First-principles data

Ba2 O5 Ru1 [P4/mmm]
functional: r2SCAN
bulk modulus: 76 GPa

Co1 Mg14 Ni1 O16 [Pmmm]
functional: r2SCAN+U
bulk modulus: 171 GPa

Cr4 Cu1 Fe1 S8 [F-43m]
functional: r2SCAN
bulk modulus: 95 GPa

LaRuIrP2 [I-4m2]
functional: r2SCAN
bulk modulus: 136 GPa

Mg2AgIn8 [P4/mmm]
functional: r2SCAN
bulk modulus: 46 GPa

Co1 Ho2 In8 [P4/mmm]
functional: r2SCAN
bulk modulus: 67 GPa

Pd3Pb2As [Cmc21]
functional: r2SCAN
bulk modulus: 98 GPa

SrHfZn4 [P6/mmm]
functional: r2SCAN
bulk modulus: 68 GPa

YNb3S6 [P63/mcm]
functional: r2SCAN
bulk modulus: 92 GPa

Al4 Ge2 Pt1 Y1 [R-3m]
functional: r2SCAN
bulk modulus: 96 GPa

BaSrNiGe [R3m]
functional: r2SCAN+rVV10
bulk modulus: 22 GPa

La4Ru2Pd [Fdd2]
functional: r2SCAN
bulk modulus: 49 GPa

LaNb6Sn5 [R-3m]
functional: r2SCAN
bulk modulus: 130 GPa

Ir1 Rh1 Y2 [P4/mmm]
functional: r2SCAN
bulk modulus: 128 GPa

C6 Mg1 Ta5 [C2/m]
functional: r2SCAN
bulk modulus: 300 GPa

B3 Nb1 Y1 [P21/m]
functional: r2SCAN
bulk modulus: 182 GPa

thiospinel Lu2FeS4
functional: r2SCAN
bulk modulus: 74 GPa

Rh3In2Sn2 [R-3m]
functional: r2SCAN
bulk modulus: 135 GPa

Al3 La12 Mg1 [P4/mmm]
functional: r2SCAN
bulk modulus: 36 GPa

Ca2 Ga3 Pd2 [C2/m]
functional: r2SCAN
bulk modulus: 70 GPa

KLi6TaO6 [R-3m]
functional: r2SCAN
bulk modulus: 103 GPa

Mn4Al11 [P-1]
functional: r2SCAN
bulk modulus: 92 GPa

As1 La1 O4 [I41/a]
functional: r2SCAN
bulk modulus: 137 GPa

Au5 Ca1 In1 [I-4m2]
functional: r2SCAN
bulk modulus: 106 GPa

Au8 In3 Sn1 [Cm]
functional: r2SCAN
bulk modulus: 85 GPa

Co2 La2 Si1 [C2/c]
functional: r2SCAN
bulk modulus: 77 GPa

Au1 In1 Sn1 [P42/mmc]
functional: r2SCAN
bulk modulus: 72 GPa

CeB4 [P4/mbm]
functional: r2SCAN
bulk modulus: 180 GPa

La2Rh2Bi [P4/mbm]
functional: r2SCAN
bulk modulus: 88 GPa

B2 Mg1 O6 Pt1 [R-3]
functional: r2SCAN
bulk modulus: 165 GPa

Co4 Mn1 S8 [C2/m]
functional: r2SCAN
bulk modulus: 71 GPa

C10H6N6O3 [P-1]
functional: r2SCAN+rVV10
bulk modulus: 14 GPa